Computed values

RPBE at r2SCAN's lattice predicts that the Hf–Si complex (Hf$_{\mathrm{Al}}$–Si$_{\mathrm{Al}}$) in theta-alumina (q = -1, point group Cs) has an average distance between the defect Si atom and 3 neighboring O atoms of 1.734 angstrom.

HSE06 at r2SCAN's lattice gives Si on the Hf site (Si$_{\mathrm{Hf}}$) in monoclinic hafnium oxide (charge state 0, C1 symmetry) an average distance between the defect Si atom and 3 neighboring O atoms of 1.664 angstrom.